Computed values

Fm-3m RbBr(110) on Pnma Sb2Se3(100)
functional: r²SCAN+rVV10 with HSE06 band edges
valence offset (film less substrate): -1.43 eV
conduction offset (film less substrate): 2.59 eV

bilayer with PbO on top of MoS2
functional: r²SCAN+rVV10
binding energy: 14.2 meV/Å²
spacing: 3.53 Å
interface dipole: -0.310 eV